Compound  Case  Method  Mean density of states in a window of roughly ±0.2 eV centred on E$_{F}$ [states/eV per atom]
Re1 Se1 Te1  sheet, with the lattice vectors of WSeTe  DFT (LDA)  0.349